Computed values

## bare Ru(0001), tetrakis(dimethylamido)hafnium adsorbed on a full inhibitor layer of iodoethane (bound by EtI → C2H4* + I* + ½ H2; 2.5 per nm²), less one molecule per cell,, 1.57 nm² cell
r²SCAN+rVV10 results
remark: the inhibitors move aside, over an unknown barrier
shortest adsorbate–surface N–Ru distance (N of the adsorbate, Ru of the surface): 2.21 Å
shortest adsorbate–surface Hf–Ru distance (Hf of the adsorbate, Ru of the surface): 2.86 Å
z-position of the precursor Hf relative to the top heavy atom of the undisturbed layer: 0.4 Å
Q_Bader(adsorbate): 0.05 e